Computed values

C54 TiSi2 [Fddd]
functional: DFT-r2SCAN
relative increase in electrical resistivity with temperature at 300 K: 0.42 % per K
resistivity ρ at T = 77 K: 0.73 uOhm cm
8 nm wire resistivity at 300 K along the best of three axes: 22 uOhm cm
current-weighted average electron MFP ⟨ℓ⟩ at 300 K: 12 nm
Drude scattering time τ at 300 K: 15 fs
electronic thermal conductivity LσT at 300 K (Wiedemann–Franz): 66 W/(m K)

Lu4PdGa12 [Im-3m]
functional: DFT-r2SCAN
relative increase in electrical resistivity with temperature at 300 K: 0.35 % per K
resistivity ρ at T = 77 K: 4.6 uOhm cm
8 nm wire resistivity at 300 K along the best of three axes: 58 uOhm cm
current-weighted average electron MFP ⟨ℓ⟩ at 300 K: 12 nm
Drude scattering time τ at 300 K: 15 fs
electronic thermal conductivity LσT at 300 K (Wiedemann–Franz): 29 W/(m K)

tetragonal Pd5Sc4Y [P4/mmm]
functional: DFT-r2SCAN
relative increase in electrical resistivity with temperature at 300 K: 0.35 % per K
resistivity ρ at T = 77 K: 2.7 uOhm cm
8 nm wire resistivity at 300 K along the best of three axes: 16 uOhm cm
current-weighted average electron MFP ⟨ℓ⟩ at 300 K: 8.0 nm
Drude scattering time τ at 300 K: 12 fs
electronic thermal conductivity LσT at 300 K (Wiedemann–Franz): 53 W/(m K)

OsB2 [P63/mmc]
functional: DFT-r2SCAN
relative increase in electrical resistivity with temperature at 300 K: 0.40 % per K
resistivity ρ at T = 77 K: 6.8 uOhm cm
8 nm wire resistivity at 300 K along the best of three axes: 36 uOhm cm
current-weighted average electron MFP ⟨ℓ⟩ at 300 K: 3.7 nm
Drude scattering time τ at 300 K: 7.1 fs
electronic thermal conductivity LσT at 300 K (Wiedemann–Franz): 15 W/(m K)

tetragonal AsInPd5 [P4/mmm]
functional: DFT-r2SCAN
relative increase in electrical resistivity with temperature at 300 K: 0.35 % per K
resistivity ρ at T = 77 K: 2.3 uOhm cm
8 nm wire resistivity at 300 K along the best of three axes: 40 uOhm cm
current-weighted average electron MFP ⟨ℓ⟩ at 300 K: 29 nm
Drude scattering time τ at 300 K: 36 fs
electronic thermal conductivity LσT at 300 K (Wiedemann–Franz): 57 W/(m K)

cubic SbSnV6 [Pm-3]
functional: PBEsol + SOC
relative increase in electrical resistivity with temperature at 300 K: 0.38 % per K
resistivity ρ at T = 77 K: 11 uOhm cm
8 nm wire resistivity at 300 K along the best of three axes: 100 uOhm cm
current-weighted average electron MFP ⟨ℓ⟩ at 300 K: 2.0 nm
Drude scattering time τ at 300 K: 7.2 fs
electronic thermal conductivity LσT at 300 K (Wiedemann–Franz): 8.5 W/(m K)

tetragonal BaGaMg2Si [I4mm]
functional: DFT-r2SCAN
relative increase in electrical resistivity with temperature at 300 K: 0.37 % per K
resistivity ρ at T = 77 K: 3.5 uOhm cm
8 nm wire resistivity at 300 K along the best of three axes: 37 uOhm cm
current-weighted average electron MFP ⟨ℓ⟩ at 300 K: 12 nm
Drude scattering time τ at 300 K: 16 fs
electronic thermal conductivity LσT at 300 K (Wiedemann–Franz): 33 W/(m K)

YPdSn [P-62m]
functional: DFT-r2SCAN
relative increase in electrical resistivity with temperature at 300 K: 0.35 % per K
resistivity ρ at T = 77 K: 5.7 uOhm cm
8 nm wire resistivity at 300 K along the best of three axes: 32 uOhm cm
current-weighted average electron MFP ⟨ℓ⟩ at 300 K: 10 nm
Drude scattering time τ at 300 K: 18 fs
electronic thermal conductivity LσT at 300 K (Wiedemann–Franz): 25 W/(m K)

orthorhombic Ca2InN [Cmcm]
functional: DFT-r2SCAN
relative increase in electrical resistivity with temperature at 300 K: 0.34 % per K
resistivity ρ at T = 77 K: 23 uOhm cm
8 nm wire resistivity at 300 K along the best of three axes: 81 uOhm cm
current-weighted average electron MFP ⟨ℓ⟩ at 300 K: 3.8 nm
Drude scattering time τ at 300 K: 5.9 fs
electronic thermal conductivity LσT at 300 K (Wiedemann–Franz): 7.1 W/(m K)

orthorhombic AuInPdPt [Pmmm]
functional: PBEsol + SOC
relative increase in electrical resistivity with temperature at 300 K: 0.35 % per K
resistivity ρ at T = 77 K: 2.3 uOhm cm
8 nm wire resistivity at 300 K along the best of three axes: 36 uOhm cm
current-weighted average electron MFP ⟨ℓ⟩ at 300 K: 24 nm
Drude scattering time τ at 300 K: 34 fs
electronic thermal conductivity LσT at 300 K (Wiedemann–Franz): 63 W/(m K)

Sr2AgIn3 [Cm]
functional: DFT-r2SCAN
relative increase in electrical resistivity with temperature at 300 K: 0.34 % per K
resistivity ρ at T = 77 K: 9.5 uOhm cm
8 nm wire resistivity at 300 K along the best of three axes: 50 uOhm cm
current-weighted average electron MFP ⟨ℓ⟩ at 300 K: 6.5 nm
Drude scattering time τ at 300 K: 9.4 fs
electronic thermal conductivity LσT at 300 K (Wiedemann–Franz): 17 W/(m K)

tetragonal platinum silicide [I4/mcm]
functional: PBEsol + SOC
relative increase in electrical resistivity with temperature at 300 K: 0.38 % per K
resistivity ρ at T = 77 K: 4.2 uOhm cm
8 nm wire resistivity at 300 K along the best of three axes: 32 uOhm cm
current-weighted average electron MFP ⟨ℓ⟩ at 300 K: 17 nm
Drude scattering time τ at 300 K: 25 fs
electronic thermal conductivity LσT at 300 K (Wiedemann–Franz): 30 W/(m K)

ThCr2Si2-type As2BaRu2 [I4/mmm]
functional: DFT-r2SCAN
relative increase in electrical resistivity with temperature at 300 K: 0.36 % per K
resistivity ρ at T = 77 K: 4.9 uOhm cm
8 nm wire resistivity at 300 K along the best of three axes: 51 uOhm cm
current-weighted average electron MFP ⟨ℓ⟩ at 300 K: 9.9 nm
Drude scattering time τ at 300 K: 19 fs
electronic thermal conductivity LσT at 300 K (Wiedemann–Franz): 26 W/(m K)

tetragonal Hg2In2Sr [I4/mmm]
functional: PBEsol + SOC
relative increase in electrical resistivity with temperature at 300 K: 0.34 % per K
resistivity ρ at T = 77 K: 4.6 uOhm cm
8 nm wire resistivity at 300 K along the best of three axes: 32 uOhm cm
current-weighted average electron MFP ⟨ℓ⟩ at 300 K: 8.0 nm
Drude scattering time τ at 300 K: 8.7 fs
electronic thermal conductivity LσT at 300 K (Wiedemann–Franz): 36 W/(m K)

Ti4GeC3 [P63/mmc]
functional: DFT-r2SCAN
relative increase in electrical resistivity with temperature at 300 K: 0.45 % per K
resistivity ρ at T = 77 K: 1.9 uOhm cm
8 nm wire resistivity at 300 K along the best of three axes: 36 uOhm cm
current-weighted average electron MFP ⟨ℓ⟩ at 300 K: 9.2 nm
Drude scattering time τ at 300 K: 16 fs
electronic thermal conductivity LσT at 300 K (Wiedemann–Franz): 36 W/(m K)

Nb2SnC MAX phase [P63/mmc]
functional: PBEsol + SOC
relative increase in electrical resistivity with temperature at 300 K: 0.40 % per K
resistivity ρ at T = 77 K: 1.9 uOhm cm
8 nm wire resistivity at 300 K along the best of three axes: 21 uOhm cm
current-weighted average electron MFP ⟨ℓ⟩ at 300 K: 7.6 nm
Drude scattering time τ at 300 K: 11 fs
electronic thermal conductivity LσT at 300 K (Wiedemann–Franz): 49 W/(m K)